First-principles data

crystal, space group, case, theory, remark, result, experimental value
TaFeAcSrO6, P1, -, r²SCAN+U, -, net magnetic moment μ 0.00 μ_B/atom, -
TiMgO2, P-1, -, DFT-HSE06, -, calculated Eg^dir 1.61 eV; density 4.48 g/cc; energy relative to the most stable decomposition products 127 meV/atom, -
Ni3VP3, C2/c, -, r²SCAN+rVV10, the magnetic order is undecided, highest magnetic moment on any atom 0.74 μ_B; saturation magnetic polarisation Js 0.10 T; modulus of the electron spin polarization P(EF) 3 %; energetic preference for ferromagnetism over the lowest-lying alternative ordering 1 meV per magnetic atom, -
Mn2BaP2, I4/mmm, -, DFT-r2SCAN, -, calculated Eg^dir 0.59 eV; calculated band gap in the presence of spin-orbit coupling 0.46 eV, -
Ba3SrTi2Re2O12, Pn-3m, -, r²SCANh, -, formation energy -2.89 eV per atom, -
AlWO5, P-421m, -, r²SCAN+rVV10, -, net magnetic moment μ 0.00 μ_B/atom, -
Sn2RhRu3Fe2, Pn-3m, -, DFT-r2SCAN, -, G-modulus 99 GPa; Young modulus 259 GPa, -
CoCuGa2, Fm-3m, (211) surface, DFT-r2SCAN, -, E_vac − EF 4.66 eV, -
BaYCuFeO5, P4mm, (101) surface, r²SCAN+U, -, surface formation energy 1.08 J m-2, -
TiVO7N, Pbca, -, r²SCAN+rVV10, -, formation energy -1.98 eV per atom, -
TiAlCo3O8, R-3m, -, DFT-HSE06, -, average volume per atom 9.3 Å³ per atom, -
BaYZr2O5N, P1, -, DFT-HSE06, -, calculated VBM–CBM gap 4.41 eV, -
Hf2Fe2Be15, R-3m, -, DFT-r2SCAN, -, density 5.51 g/cc; energy relative to the most stable decomposition products 37 meV/atom; cohesive energy Ec 4.37 eV per atom; electronic density of states at the Fermi level N(EF) 0.29 per eV per atom, -
Y5B, I4/m, -, DFT-r2SCAN, -, average volume per atom 30.5 Å³ per atom, -
HfFeTe2, P3m1, -, DFT-r2SCAN, -, formation energy -0.54 eV per atom, -
Al3CuTe5, P1, -, DFT-r2SCAN, -, average volume per atom 30.1 Å³ per atom, -
BeFeSi, Fdd2, -, DFT-HSE06, -, calculated VBM–CBM gap 1.53 eV, -
Mn2LiO4, Imma, "double counting: following, bands: pbesol, kelvin: 600", PBEsol+DMFT at 600 K, -, magnetic-ion share of the DMFT DOS at the gap edge where that share is smaller (0 if gapless or if a wide band sets the gap) 31 %, -
Pt3Se4, R-3m, no spin, r²SCAN+rVV10, -, density 10.70 g/cc; cohesive energy Ec 4.55 eV per atom; electronic density of states at the Fermi level N(EF) 0.309 per eV per atom, -
Ba5CAs2, P2_1, -, DFT-r2SCAN, -, highest magnetic moment on any atom 0.06 μ_B; saturation magnetic polarisation Js 0.00 T, -
Y2Mg3As2P2, Pm, -, r²SCAN+rVV10, -, G-modulus 41 GPa; Young modulus 102 GPa, -
GaCo4Ge3, R3, -, DFT-r2SCAN, -, G-modulus 92 GPa; Young modulus 234 GPa, -
La3NbS5, P63/mcm, -, r²SCAN+rVV10, -, net magnetic moment μ 0.00 μ_B/atom, -
(11-2)-oriented Ta3Fe5O15 surface, C2/c, -, DFT-r2SCAN, perhaps lowered by a distortion, surface formation energy 0.96 J m-2, -
Ti2Rb2C9S4, P-3m1, "double counting: fixed, bands: r2scan, kelvin: 600", "r²SCAN+DMFT at 600 K with a fixed double counting, paramagnetic", -, energy gap from paramagnetic DMFT 0.0 eV; largest long-lived local moment along one axis in paramagnetic DMFT 0.47 μ_B; largest equal-time local moment ⟨m_z²⟩^(1/2) from dynamical mean-field theory (DMFT) 1.50 μ_B, -
Ag3ScSb2, P4mm, -, r²SCAN+rVV10, -, average volume per atom 21.8 Å³ per atom, -
Tm2S3, Pnma, -, GW (G₀W₀@r²SCAN), 4f levels left out, calculated VBM–CBM gap 1.84 eV, Tm2S3 (cubic): band gap 2.43 eV
K2SiAs2, Ibam, -, r²SCAN+rVV10, -, G-modulus 12 GPa; Young modulus 31 GPa, -
Y2MoO5, P4/m, -, DFT-r2SCAN, -, G-modulus 67 GPa; Young modulus 177 GPa, -
(001)-oriented Al2Fe2Mn6Nb2TaZr2 surface, I-4, -, DFT-r2SCAN, -, surface formation energy 2.35 J m-2, -
Pd3S4, Fd-3m, -, DFT-r2SCAN, -, B0 114 GPa, -
Ni2YLaTe5, P2/m, -, r²SCAN+rVV10, -, formation energy -0.90 eV per atom, -